Calculated properties

| Crystal | Space group | System | Method | Result |
|---|---|---|---|---|
| RuW3Ni2Cu2Al8 | Fmmm | - | r2SCAN | bulk modulus B0 172 GPa |
| C₁₀H₈Cl₂CuI₂N₂ | P-1 | - | HSE06+D3(BJ) | highest spin magnetic moment among all atomic sites 0.672 μB |
| CaInCl₃ | R3m | - | r2SCAN | electron effective mass 0.63 m_e |
| Zr₃Ru₃GeSi₂ | P-62m | - | SevenNet-0 (machine-learned potential) | lowest zone-center optical phonon frequency (negative if imaginary) 69.57 1/cm |
| Sc3Zn4Si4 | Immm | -3.6% uniaxial strain along [010] | vdW-DF3-opt1 | calculated band-gap energy 0.00 eV |
| KTcCl₆ | R-3m | +3.38% shear strain between [1-100] and [11-20] | r2SCAN | density of states within about 0.2 eV of the Fermi energy 1.370 states/eV per atom; elastic strain energy 0.194 meV per atom; shearing stress (τ) 0.084 GPa |
| W₃Pt₂Ni | P4/mmm | - | MS-B86bl | density of states within about 0.2 eV of the Fermi energy 0.669 states/eV per atom |
| Ca₃Zn₂Ga | P-3m1 | - | MACE-MPA-0 (machine-learned potential) | bulk modulus B0 31 GPa |